First-principles data

According to r²SCAN on r²SCAN+rVV10 geometries, a surface Ru atom (bonded to 2 H and 9 Ru, and to O of the adsorbate; level with the adsorbate-free surface's top heavy atom; one of 3 alike) beside reacted atomic O (turned into OH (with H from the slab, on Ru)) on Ru(0001)-(1×1)-H with H in all fcc hollows (surface coverage 0.99 nm⁻²) (remark: other products may be lower) has a ground-state Bader charge of Ru of 0.29 e and a q$_{Bader}$(Ru) with the core hole (hole charge included) of -0.03 e.